DFT results

At the vdW-DF2 level, the Au$_\text{Cu}$ defect (3-fold site) in Ba$_3$Cu$_4$Sb$_4$ (barium copper antimonide) (space group P$\bar{1}$) (1 in every 12 substituted) (remark: doubtful: it includes the strain energy of another functional's geometry) shows a substitutional energy of -0.48 eV.

At the TM level, the Ca$_\text{Y}$ defect in AlB2-type yttrium diboride (1 in every 8 substituted) shows a substitutional energy of 1.73 eV.

At the PET-OMat-S (machine-learned potential) level, the Ce$_\text{Th}$ defect in CaLa$_2$ThN$_4$ (calcium lanthanum thorium nitride) (space group I4/mmm) (1 in every 4 substituted) shows a substitutional energy of 0.53 eV.

At the MACE-MPA-0 (machine-learned potential) level, the Al$_\text{Sn}$ defect in Sr$_2$CaSnTe$_4$ (strontium calcium tin telluride) (space group P2/m) (1 in every 4 substituted) shows a substitutional energy of 0.63 eV.

At the r2SCAN level, the Ca$_\text{Ba}$ defect in Ba$_2$LaPd$_4$Sn$_3$ intermetallic (space group C222) (1 in every 6 substituted) shows a substitutional energy of 0.25 eV.

At the PBEsol level, Cu substituting for Ag in Cs4Au3Ag (space group Pmm2) (1 in 4) shows a substitutional energy of 0.52 eV.

At the SevenNet-l3i5 (machine-learned potential) level, Ni substituting for Ag in Ti3AgCu4 (space group Pmm2) (1 in 4) shows a substitutional energy of -0.81 eV.

According to r2SCAN, the Sn$_\text{In}$ defect in Sc$_3$AuIn$_2$ intermetallic (space group P4/mmm) (1 in every 8 substituted) has a substitutional energy of -0.13 eV.

According to r2SCAN, Hg substituting for Al in Ti3Al (space group Pm-3n) (1 in 8) has a substitutional energy of 0.21 eV.

At the MACE-MPA-0 (machine-learned potential) level, the Ga$_\text{Ni}$ defect in nickel dicyanamide (space group P4$_2$/mnm) (1 in every 4 substituted) (remark: doubtful: it relaxed to a cell whose proportions differ from the given one's by over 8%) shows a substitutional energy of -1.59 eV.

At the r2SCAN level, the Hf$_\text{Ca}$ defect in infinite-layer CaCuO$_2$ (1 in every 8 substituted) (remark: doubtful) shows a substitutional energy of -1.77 eV.

According to LDA, Bi substituting for Te (site 2 of 2) in Mo2SSe2Te (space group Cm) (1 in 4) (remark: doubtful: it includes the strain energy of another functional's geometry) has a substitutional energy of 1.36 eV.

At the rev-vdW-DF2 level, the Ta$_\text{Nb}$ defect in NbPt$_6$In intermetallic (space group P4/mmm) (1 in every 4 substituted) (remark: doubtful: it includes the strain energy of another functional's geometry) shows a substitutional energy of -0.35 eV.

According to PBEsol, V substituting for Ta in TaNb2Rh3 (space group P4/mmm) (1 in 4) has a substitutional energy of 0.24 eV.

According to r2SCAN, the Be$_\text{Co}$ defect in Heusler MnCo$_2$Si (1 in every 16 substituted) has a substitutional energy of 1.04 eV.

According to PBEsol, the C$_\text{N}$ defect in KTaN$_2$ (potassium tantalum nitride) (space group I$\bar{4}$2d) (1 in every 16 substituted) has a substitutional energy of 4.13 eV.

At the PBEsol level, Cd substituting for Al (next to 6 Ca and 3 Mg) in CaMgAl (space group P-62m) (1 in 9) (remark: doubtful) shows a substitutional energy of -0.15 eV.

According to PET-OMat-S (machine-learned potential), the Lu$_\text{U}$ defect in UAu$_2$Al$_2$ intermetallic (space group Cmme) (1 in every 6 substituted) (remark: not the ground state; doubtful) has a substitutional energy of -1.52 eV.

At the PBEsol level, the Sn$_\text{In}$ defect in InAl$_2$As$_3$ (indium aluminum arsenide) (space group Pmn2$_1$) (1 in every 4 substituted) (remark: doubtful) shows a substitutional energy of 0.94 eV.

According to HSE06, the Na$_\text{V}$ defect in paramontroseite vanadium dioxide (space group Pnma) (1 in every 8 substituted) (remark: doubtful: it includes the strain energy of another functional's geometry) has a substitutional energy of 3.68 eV.

At the r2SCAN level, the Pb$_\text{Ag}$ defect (site 2 of 4) in AgAl intermetallic (space group Fmm2) (1 in every 12 substituted) shows a substitutional energy of 1.26 eV.

At the PBEsol level, Sb substituting for Te (site 3 of 4) in Cd2ZnSeTe2 (space group P3m1) (1 in 16) shows a substitutional energy of 1.29 eV.

According to mBEEF, Pt substituting for Ga in chalcopyrite CuGaS2 (space group I-42d) (1 in 8) (remark: doubtful: it includes the strain energy of another functional's geometry) has a substitutional energy of 2.76 eV.

According to SevenNet-0 (machine-learned potential), the Al$_\text{Si}$ defect (site 10 of 10) in Sn$_2$Si$_5$ (tin silicide) (space group P1) (1 in every 20 substituted) has a substitutional energy of 0.16 eV.

At the r2SCAN level, Lu substituting for Y in ThSi2-type YSi2 (space group I41/amd) (1 in 10) shows a substitutional energy of 0.44 eV.

According to MACE-MPA-0 (machine-learned potential), the Al$_\text{Pt}$ defect in L12 Pt$_3$Ag (space group Pm$\bar{3}$m) (1 in every 24 substituted) has a substitutional energy of -2.25 eV.

At the MACE-MPA-0 (machine-learned potential) level, the Zn$_\text{Mo}$ defect in molybdenum mononitride (space group P3m1) (1 in every 18 substituted) shows a substitutional energy of 1.55 eV.

At the r2SCAN+rVV10 level, Mg substituting for Zn (next to 6 Cu and 8 Zn) in Cu4Zn3 (space group I4/mmm) (1 in 15) shows a substitutional energy of 0.10 eV.

According to HSE06, In substituting for Pt (next to 6 Te) in mitrofanovite Pt3Te4 (space group R-3m) (1 in 12) (remark: doubtful: it includes the strain energy of another functional's geometry) has a substitutional energy of 1.32 eV.

At the WC level, Au substituting for Si in hexagonal WSi2 (space group P6222) (1 in 18) (remark: doubtful: it includes the strain energy of another functional's geometry) shows a substitutional energy of 1.32 eV.

At the PBEsol level, the Re$_\text{Nb}$ defect in AlB2-type niobium diboride (1 in every 8 substituted) shows a substitutional energy of 2.89 eV.

At the PBEsol level, the Te$_\text{I}$ defect in SrAcO$_2$I (space group I4mm) (1 in every 5 substituted) shows a substitutional energy of 2.39 eV.